Computed values

At the r2SCAN level, NaHg2GaSe3S (space group Cm, No. 8) shows a hole mass (harmonic mean over directions) of 0.294 m_e.

At the PBEsol level, In2Al5P3As4 (space group R3m, No. 160) (external pressure of 3 GPa) shows a hole mass (harmonic mean over directions) of 0.254 m_e.

According to MGGAC, C20H17N3O3 (space group P1) (at 4 GPa) (remark: doubtful) has a hole mass (harmonic mean over directions) of 3.634 m_e.

According to rSCAN, CuGaSiTe4 (space group I-4, No. 82) (constrained to the CuInSiTe4 lattice) (remark: doubtful) has a hole mass (harmonic mean over directions) of 0.456 m_e.

At the PBEsol+U level, spinel ZnGa2O4 (space group Fd-3m) shows a hole mass (harmonic mean over directions) of 1.719 m_e.

According to rVV10, CS2 (space group Pbcn, No. 60) has a hole mass (harmonic mean over directions) of 1.010 m_e.

According to PBEsol, Cu3AgAl4O8 (space group R-3m) (remark: doubtful) has a hole mass (harmonic mean over directions) of 1.023 m_e.

At the r2SCAN level, CaMgO2 (space group Pmmn, No. 59) shows a hole mass (harmonic mean over directions) of 0.944 m_e.

According to r2SCAN, LaCuOS (space group P4/nmm, No. 129) has a hole mass (harmonic mean over directions) of 0.879 m_e.

According to GLLB-SC, CsRb2CdF5 (space group Immm, No. 71) ((100) biaxial strain, ε = -2.25%) (remark: doubtful) has a hole mass (harmonic mean over directions) of 2.164 m_e.

At the PBEsol level, Li2SiSe3 (space group Cmc2_1, No. 36) (remark: doubtful) shows a hole mass (harmonic mean over directions) of 1.028 m_e.

According to r2SCAN, Pb2ZnWO6 (space group Fm-3m) (on the lattice of Ba2ZnWO6) (remark: doubtful) has a hole mass (harmonic mean over directions) of 1.776 m_e.

At the SOGGA11 level, RbSeO2F (space group P2_1/m, No. 11) (remark: doubtful) shows a hole mass (harmonic mean over directions) of 4.656 m_e.

According to LDA, KAu2P (space group I-42d, No. 122) has a hole mass (harmonic mean over directions) of 0.263 m_e.

According to PBEsol, AgF2H (space group R-3m, No. 166) ((0001) biaxial strain, ε = +1%) (remark: doubtful) has a hole mass (harmonic mean over directions) of 4.753 m_e.

At the HSE06 level, Mg2Pd2TeSeO12 (space group C2, No. 5) (remark: doubtful) shows a hole mass (harmonic mean over directions) of 2.540 m_e.